Calculations on KLi2BP2 (space group I4/mmm) with r2SCANh yield a calculated band gap of 2.38 eV.
Calculations on Lu2NSeF (space group C2/m) with r²SCAN yield a calculated band gap of 2.34 eV.
With B3PW91, we obtain for MgBeSn2P2As2 (space group P1) a calculated band gap of 1.87 eV.
Calculations on ordered HgSe0.2Te0.8 (space group Imm2) with vdW-DF-cx yield a calculated band gap of 0.00 eV.
With DD-r2SCANH, we obtain for CdHgZn2S4 (space group R3m) (uniaxially strained by -4.5% along [11-20]) a calculated band gap of 1.84 eV.
With MS-PBEl, we obtain for SrSn3Te3Se (space group Amm2) (remark: doubtful: the gap is so narrow that the bands may be crossed or inverted) a calculated band gap of 0.14 eV.
With GGA-PBEsol, we obtain for NbRu2Ti (space group Fm-3m) a calculated band gap of 0.00 eV.
With HSE, we obtain for ordered Si0.5Ge0.5O2 (space group Cc) (ε_biax = -0.8% in the (001) plane) a calculated band gap of 6.67 eV.
With DFT-LDA, we obtain for Ti2Pt2S7Te (space group Cm) a calculated band gap of 0.00 eV.
With HSE, we obtain for Ti3TaNb2Mn3Ru3 (space group Cmm2) a calculated band gap of 0.00 eV.
With HSE, we obtain for ScGaAl2N4 (space group Pm) (-1.5% biaxial strain in (100), no Poisson relaxation) a calculated band gap of 4.56 eV.
Calculations on NaIn3P2S2 (space group P-4m2) with r2SCAN+D3(BJ) yield a calculated band gap of 1.40 eV.
With SCAN, we obtain for YAl3C3 (space group P63/mmc) a calculated band gap of 0.19 eV.
Calculations on NaF (space group P63/mmc) with HSE yield a calculated band gap of 7.67 eV. In experiments on NaF (NaCl structure, Fm-3m), the band gap is 11.6 eV.
With evGW0@r2SCAN, we obtain for H2InCl5 (space group P1) a calculated band gap of 6.94 eV.
With HISS, we obtain for Ca2Cu4Te3Se (space group Cm) a calculated band gap of 2.02 eV.
With optB86b-vdW, we obtain for Zr3PdAl3Si2 (space group P-62m) a calculated band gap of 0.00 eV.
Calculations on Cd2Zn2SSe3 (space group R3m) with HISS+SOC yield a calculated band gap of 1.91 eV.
Calculations on Y2Sc2As3S (space group Cmmm) with r2SCAN+rVV10 yield a calculated band gap of 0.00 eV.
With r2SCAN50, we obtain for cubic perovskite CaSnO3 a calculated band gap of 7.74 eV. In the lab, CaSnO3 (orthorhombic perovskite) shows a band gap of 4.4 eV.
Calculations on Sr2YAgF8 (space group I4/mmm) with HSE yield a calculated band gap of 5.40 eV.
Calculations on HfRhPt (space group P63/mmc) with HSE yield a calculated band gap of 0.00 eV.
Calculations on TiCuAu (space group I4mm) with DFT-LDA yield a calculated band gap of 0.00 eV.
Calculations on Ti2SiMoC4 (space group P3m1) with r2SCAN+SOC yield a calculated band gap of 0.00 eV.